First-principles data

LAK ΔSCF on r2SCAN geometries run on sandwich of non-crystalline HfO2 between TiN(001) slabs (oxygen content raised by 5.2 atoms per nm²), Hf atom (bonded to 7 O at 2.02 to 2.32 Å; 3.1 Å from the defect's centre; 3.1 Å into the amorphous HfO2 from the electrode's outer plane) at Al on N's site (0.7 Å outside the electrode's outer plane) in a stack (remark: atoms' shifts narrowly missed their lab check; one small model of the interface; the stack has a lower, rebuilt form; includes a wider rearrangement of the stack; atoms move off their sites; the oxide's binding energies are probably too high) finished: Hf 4f core-level shift relative to the free HfF4 molecule (solid BE from E_F, molecular BE from E_vac) = -8.43 eV
LAK ΔSCF on r2SCAN geometries run on a-HfO2 between tungsten (110) contacts, Hf atom (bonded to 4 O at 1.99 to 2.44 Å and 3 W at 2.92 to 3.69 Å; 2.7 Å into the amorphous HfO2 from the electrode's outer plane) in a stack (remark: atoms' shifts narrowly missed their lab check; one small model of the interface; the stack has a lower, rebuilt form; a final state screened by an electron from the metal, up to 1 eV under the poorly screened one; the oxide's binding energies are probably too high) finished: Hf 4f core-level shift relative to the free HfF4 molecule (solid BE from E_F, molecular BE from E_vac) = -9.16 eV